Simulation summary

| compound | space group | system | method | result |
|---|---|---|---|---|
| Ti2CS | P6_3/mmc | (11-20) facet, film 7.9 angstroms in thickness | PBEsol | average nearest-neighbor distance 2.151 Å; slab thickness d between the centres of the outermost atoms 6.985 Å; minimum nearest-neighbour distance 2.047 Å |
| EuGe2-type BaSi2 | - | (11-20) facet, film 6.1 angstroms in thickness | PBEsol | average nearest-neighbor distance 2.746 Å; slab thickness d between the centres of the outermost atoms 4.761 Å; minimum nearest-neighbour distance 2.375 Å |
| Cd3Hg2SeTe4 | I-4m2 | (100) surface, 9.3 Å film | PBE | average nearest-neighbor distance 2.768 Å; slab thickness d between the centres of the outermost atoms 7.874 Å; minimum nearest-neighbour distance 2.627 Å |
| 1T-SnSe2 | P-3m1 | two-dimensional (2D) nanosheet, 2L | PBE+D3(BJ) | average nearest-neighbor distance 2.731 Å; thickness t measured between outermost atomic centres 9.186 Å; mean interlayer spacing ⟨d⟩ 5.986 Å |
| BaCl2 | - | (10-10)-oriented film, ca. 14 Å thick, outermost chlorine exchanged for bromine | PBEsol | average nearest-neighbor distance 3.068 Å; thickness t measured between outermost atomic centres 13.01 Å; first-neighbor distance from a substitutional site to the film's host atoms 3.118 Å |
| ordered In0.5Ga0.5S | P-3m1 | two-dimensional (2D) nanosheet, 1 ML | PBE+D3(BJ) | average nearest-neighbor distance 2.444 Å; thickness t measured between outermost atomic centres 4.950 Å; lattice parameter a 3.721 Å |
| MgZn2O3 | Imm2 | (0 1 0) facet, film 19.6 angstroms in thickness | PBE | average nearest-neighbor distance 1.969 Å; slab thickness d between the centres of the outermost atoms 17.89 Å; minimum nearest-neighbour distance 1.876 Å |
| BaMoS3 | P63/mmc | (10-10) surface, 5.8 Å film | PBEsol | average nearest-neighbor distance 2.556 Å; slab thickness d between the centres of the outermost atoms 3.867 Å; minimum nearest-neighbour distance 2.410 Å |
| ordered Na0.5Li0.5S | C2/m | (0 1 0) facet, film 9.2 angstroms in thickness | PBEsol | average nearest-neighbor distance 2.382 Å; slab thickness d between the centres of the outermost atoms 7.066 Å; minimum nearest-neighbour distance 2.125 Å |
| LaNi2Ge2 | I4/mmm | (100) surface, 6.2 Å film | PBEsol | average nearest-neighbor distance 2.455 Å; slab thickness d between the centres of the outermost atoms 4.289 Å; minimum nearest-neighbour distance 2.255 Å |
| rock salt SnSe | Fm-3m | (0 0 1) facet, film 12.0 angstroms in thickness | r2SCAN | average nearest-neighbor distance 2.714 Å; slab thickness d between the centres of the outermost atoms 9.146 Å; minimum nearest-neighbour distance 2.712 Å |
| NiFe | C2/m | (1 0 0) facet, film 16.4 angstroms in thickness | PBE | average nearest-neighbor distance 2.458 Å; slab thickness d between the centres of the outermost atoms 14.30 Å; minimum nearest-neighbour distance 2.446 Å |
| hcp Ru | - | (10-10) facet, film 4.7 angstroms in thickness | PBE | average nearest-neighbor distance 2.591 Å; slab thickness d between the centres of the outermost atoms 2.841 Å; minimum nearest-neighbour distance 2.591 Å |
| ZnTe | F-43m | (1 1 0) facet, film 6.4 angstroms in thickness | PBEsol | average nearest-neighbor distance 2.584 Å; slab thickness d between the centres of the outermost atoms 4.632 Å; minimum nearest-neighbour distance 2.571 Å |
| GaSc2N3 | P-3m1 | (10-10) facet, film 10.9 angstroms in thickness | PBE | average nearest-neighbor distance 2.064 Å; slab thickness d between the centres of the outermost atoms 9.827 Å; minimum nearest-neighbour distance 1.909 Å |
| AuPt | - | (110)-oriented film, ca. 8 Å thick, outermost gold exchanged for titanium | PBEsol | average nearest-neighbor distance 2.700 Å; thickness t measured between outermost atomic centres 5.805 Å; first-neighbor distance from a substitutional site to the film's host atoms 2.696 Å |
| ZrTe5 | Cmcm | two-dimensional (2D) nanosheet, 1 ML | r²SCAN+D3(BJ) | average nearest-neighbor distance 2.888 Å; thickness t measured between outermost atomic centres 5.409 Å; lattice parameter a 4.035 Å; lattice constant b 13.70 Å |
| Y2CSe | - | (11-20)-oriented film, around 7 Å in thickness, indices relative to the ordered structure's axes, outermost Se exchanged for Te | PBEsol | average nearest-neighbor distance 2.458 Å; thickness t measured between outermost atomic centres 6.798 Å; first-neighbor distance from a substitutional site to the film's host atoms 3.203 Å |
| HfTaB2 | P4/mmm | (1 1 0) facet, film 9.3 angstroms in thickness | r2SCAN | average nearest-neighbor distance 2.301 Å; slab thickness d between the centres of the outermost atoms 7.379 Å; minimum nearest-neighbour distance 2.190 Å |
| Sr2Ca2Bi2O | Imm2 | (1 0 0) facet, film 7.2 angstroms in thickness | PBEsol | average nearest-neighbor distance 2.691 Å; slab thickness d between the centres of the outermost atoms 5.115 Å; minimum nearest-neighbour distance 2.237 Å |
| Ba3Ge2 | P4_32_12 | (1 0 0) facet, film 9.4 angstroms in thickness | PBEsol | average nearest-neighbor distance 2.990 Å; slab thickness d between the centres of the outermost atoms 10.01 Å; minimum nearest-neighbour distance 2.524 Å |
| HfZrCN | P3m1 | (11-20) facet, film 8.0 angstroms in thickness | PBE | average nearest-neighbor distance 2.181 Å; slab thickness d between the centres of the outermost atoms 6.410 Å; minimum nearest-neighbour distance 2.091 Å |
| InGaNAs | R3m | (11-20) facet, film 3.8 angstroms in thickness | PBE | average nearest-neighbor distance 2.064 Å; slab thickness d between the centres of the outermost atoms 2.886 Å; minimum nearest-neighbour distance 1.867 Å |
| ordered Hf0.75Zr0.25S2 | P2/m | two-dimensional (2D) nanosheet, 2L | PBE+D3(BJ) | average nearest-neighbor distance 2.544 Å; thickness t measured between outermost atomic centres 8.701 Å; mean interlayer spacing ⟨d⟩ 5.780 Å |